1. La2Rh3Ge (P6_3/mmc), neutral Rh vacancy (VRh), cell size N_atoms = 36: r2SCAN mean outward shift of the defect site's first shell of neighbours -0.002 Å, largest shift of a host atom 0.172 Å
2. Cr4AgZnS8 (I-4m2), neutral Cr-on-S antisite (CrS) (next to 3 Cr and 1 Zn), cell size N_atoms = 28: PBEsol mean outward shift of the defect site's first shell of neighbours 0.391 Å, largest shift of a host atom 1.344 Å
3. Cs2ZrO3 (Cmcm), neutral Cs vacancy, 36-atom cell: PBEsol mean outward shift of the defect site's first shell of neighbours 0.065 Å, largest shift of a host atom 0.504 Å
4. TiV2N (P4/nmm), neutral N vacancy (Vac_N), cell size N_atoms = 32: r2SCAN mean outward shift of the defect site's first shell of neighbours 0.031 Å, largest shift of a host atom 0.126 Å
5. MgIr4Zn2Ga (P4/mmm), neutral Zn vacancy (VZn) (site 1 of 2), cell size N_atoms = 32: r2SCAN mean outward shift of the defect site's first shell of neighbours -0.048 Å, largest shift of a host atom 0.049 Å
6. RbK2SbBr6 (R3), neutral Rb vacancy (VRb), cell size N_atoms = 40: r2SCAN mean outward shift of the defect site's first shell of neighbours -0.078 Å, largest shift of a host atom 0.480 Å
7. SrAuZn2Sn (I4mm), neutral Au vacancy, 25-atom cell: r2SCAN mean outward shift of the defect site's first shell of neighbours -0.539 Å, largest shift of a host atom 2.277 Å
8. SrRh2Ga2 (I4/mmm), neutral Ga vacancy (VGa), cell size N_atoms = 25: r2SCAN mean outward shift of the defect site's first shell of neighbours -0.105 Å, largest shift of a host atom 0.170 Å